HSE06 run on anatase TiO2 (I41/amd), Mg_i defect (remark: further charges may be stable) finished: (2+/+) defect level above the top of the valence band = 3.66 eV, (2+/+) defect level below the bottom of the conduction band = 0.02 eV, (+/0) defect level above the top of the valence band = 3.68 eV, (+/0) defect level below the bottom of the conduction band = 0.00 eV